Q: What does ωB97M-V//r2SCAN+rVV10 give for the ligand transfer F* + SnCl2 → Cl* + SnFCl, which hands Cl to a top Si atom (originally bonded to 3 O and 1 F) on (101) surface of α-cristobalite SiO2 with 4.9 F/nm² (1.63 nm² slab cell) (remark: not checked against measurements)?
A: The adsorption energy before reaction (negative if bound) is -0.57 eV, the reaction energy (from the separated reactants to the separated products) is 0.75 eV, the reaction energy (from the separated reactants to the adsorbed products, before desorption) is 0.20 eV and the desorption energy of the gaseous product is 0.55 eV.